First-principles data

Compound & Space group & System & Functional & Remark & Result \\
\hline
gas-phase reaction GaCl(NMe2)2 → Ga(NMe2)2 + Cl & - & - & a collision-limit estimate on CCSD(T)//PBE0-D3(BJ) & not checked against measurements & log10 of an upper bound on the high-pressure rate constant in s⁻¹ at 200 °C -31.8; log10 of an upper bound on the high-pressure rate constant in s⁻¹ at 300 °C -23.3; log10 of an upper bound on the high-pressure rate constant in s⁻¹ at 400 °C -17.3 \\
alpha-quartz SiO2 & P3221 & Au migration by the interstitial mechanism, path: the lowest for long-range travel along one line, charge -1 & DFT (r2SCAN) & a rival form or path lies close; not checked against measurements & migration volume ΔV$_m$ = ∂E$_m$/∂P -5.3 Å^3; slope of migration energy vs. tensile biaxial strain in the (001) plane 36 meV/%; smallest signed change in migration barrier per unit tensile strain over all orientations, uniaxial stress along [100] -22 meV/%; (∂E$_m$/∂ε)_max over orientations, uniaxial stress along [100], tension positive 36 meV/% \\
bare ruthenium (0001) substrate & - & gain peak (mostly the antisymmetric C-H stretch of CH3 bonded to C) in the infrared difference spectrum (after less before, reacting groups only, field normal to the surface, 20 cm-1 line width) of the step EtSH → SEt* + H* (EtSH dissociates at a bond to H), 1.0 nm² per periodic cell & r²SCAN+rVV10 & such values missed their lab check in r2SCAN+rVV10; the product may have lower forms & vibrational frequency in the harmonic approximation 3094 cm^-1 \\
Mg-Ti co-doped wurtzite AlN with 8.33% Mg and 8.33% Ti on the cation sites & - & (0001)-oriented film at -3% biaxial strain, single Al$_{40}$Mg$_4$Ti$_4$N$_{48}$ special quasirandom structure & DFT (LDA) & the same calculation in r2SCAN+rVV10 missed its lab check & k$_t$^2 4.6 % \\